Calculated properties

At the PBEsol level, Ga4LuIn3O12 (space group R3) (remark: doubtful: the cell and its end members may not have kept one structure) shows an energy of mixing from GaLuO3 and GaInO3 in the R3 structure of 2.752 meV/atom. At the r2SCAN level, Ga4Lu3InO12 (space group R3) (remark: doubtful: it includes the strain energy of another functional's geometry) shows an energy of mixing from GaLuO3 and GaInO3 in the R3 structure of 2.513 meV/atom.